At the WC level, Ge<sub>2</sub>Si<sub>2</sub>TaW (space group Cmmm, #65) shows an E<sub>form</sub> of -0.3 eV/atom.
According to AM05, Al<sub>3</sub>C<sub>4</sub>Si<sub>2</sub>Zr<sub>3</sub> (space group P-3m1, #164) has an E<sub>form</sub> of -0.3 eV/atom.